r2SCAN predicts that BaAu$_{2}$Zn (space group Pnma) has a free-carrier plasma frequency of 3.60 eV, an RMS Fermi velocity of 5.25 ×10⁵ m/s, an electrical resistivity times electron MFP of 21.7 ×10⁻¹⁶ Ω m², a smallest principal plasma frequency of 3.11 eV, a maximum plasma energy ħω_p of 4.41 eV and a best-axis ρλ of 14.6 ×10⁻¹⁶ Ω m².
r2SCAN+U gives rhombohedral LaNiO$_{3}$ an absolute value of the nuclear quadrupole coupling constant of nickel of 1.34 MHz, a frequency of the uppermost Ni NQR line of 0.670 MHz, an EFG V$_{zz}$ (O) of 11.7 ×10²¹ V/m², an EFG asymmetry (O) of 0.02, an absolute value of the nuclear quadrupole coupling constant of oxygen of 7.21 MHz and a frequency of the uppermost O NQR line of 2.16 MHz.
r2SCAN+rVV10 predicts that KNa$_{2}$TlCl$_{6}$ (space group R3) has a shortest Tl–Cl bond length of 2.60 Å, a shortest Na–Cl bond length of 2.71 Å and a shortest K–Cl bond length of 2.99 Å.
r2SCAN+rVV10 predicts that C$_{7}$H$_{6}$MnN$_{4}$O$_{2}$ (space group P2$_{1}$/c) has a n(Mn 3d) per atom summed over filled states of 5.2, an occupied Mn 3d band centre relative to the VBM of -2.13 eV, a n(C 2p) per atom summed over filled states of 2.7, an occupied C 2p band centre relative to the VBM of -5.73 eV, a n(O 2p) per atom summed over filled states of 4.8 and an occupied O 2p band centre relative to the VBM of -4.62 eV.
r2SCAN+rVV10 gives Zr4TiTe8 (space group R-3m) an average volume per atom of 29 Å3/atom.
r2SCAN predicts that SrAl$_{2}$Ge$_{2}$ (space group I4/mmm) has an average interband ε₂ between 800 and 2500 nm of 5.3.
r2SCAN predicts that Sr$_{3}$W$_{2}$O$_{9}$ (space group C2/c) has an average atomic basin volume of strontium from Bader analysis of 15.8 Å3, an average atomic basin volume of tungsten from Bader analysis of 8.8 Å3 and an average atomic basin volume of oxygen from Bader analysis of 12.9 Å3.
r2SCAN+rVV10 predicts that C$_{4}$H$_{6}$Cl$_{2}$CuN$_{2}$O$_{2}$ (space group Pc) has an effective electron mass at 5° to the a direction of 24 m0.
r2SCAN+rVV10 shifted to the HSE06 gap predicts that C$_{12}$H$_{15}$Cl$_{2}$O$_{4}$P (space group P2$_{1}$) has a static index of refraction (electronic only) of 1.67, a high-frequency dielectric constant ε$_{∞}$ of 2.80, a n(589 nm) of 1.70, a zero-frequency electronic birefringence Δn(0) of 0.099, a birefringence at a wavelength of 589 nm of 0.110 and a reciprocal dispersive power of 33.
r2SCAN gives LaEuPd$_{4}$P$_{4}$ (space group P4/mmm) a calculated VBM–CBM gap of 0.0 eV.
r2SCAN+U gives TlBaUBr6 (space group P-31c) an electron effective mass m* of 2.80 m0.
r2SCAN+rVV10 predicts that C$_{13}$H$_{21}$ClO$_{4}$ (space group P$\bar{1}$) has a C$_{44}$ of 5.5 GPa, a C$_{55}$ of 6.0 GPa, a C$_{66}$ of 10.8 GPa, a C$_{14}$ of -0.9 GPa, a C$_{15}$ of -2.4 GPa and a C$_{16}$ of -3.5 GPa.
r2SCAN shifted to the HSE06 gap predicts that Nd$_{2}$Ru$_{2}$O$_{7}$ (space group Fd$\bar{3}$m) has an α$_{direct}$ at λ = 589 nm of 16 per μm and a theoretical maximum power conversion efficiency of a 0.5 μm thick solar cell from direct absorption of 23.2 %.
r2SCAN+rVV10 gives C16H9NO2S (space group P-1) an electron effective mass m* of 2.30 m0.
r2SCAN predicts that Ti$_{4}$N$_{3}$S (space group P6$_{3}$/mmc) has a perceptual lightness L* of 88, a CIELAB a* of -3, a CIE 1976 b* coordinate of 18 and a chroma in the CIE L*a*b* colour space of 18.
r2SCAN predicts that Ta$_{8}$Nb$_{3}$ (space group C2/m) has a n(Ta 5d) per atom summed over filled states of 4.0, a band center ε_5d − E$_{F}$ of occupied Ta states of -1.69 eV, a n(Nb 4d) per atom summed over filled states of 4.4 and a band center ε_4d − E$_{F}$ of occupied Nb states of -1.68 eV.